Task: estimate the DFT-PBEsol result for the band of the Si-O stretch of OH bonded to Si (one mode per cell) at the reacting site after the step O-H* + SiPh(OMe)3 → O-SiPh(OMe)2* + MeOH on amorphous SiO2 with 4.1 OH per nm² (1.5 nm² cell) (remark: not checked against measurements; one small patch, and a learned potential made the glass; the product may have lower forms).
Answer: IIR per cell (E ⊥ surface) 34 km/mol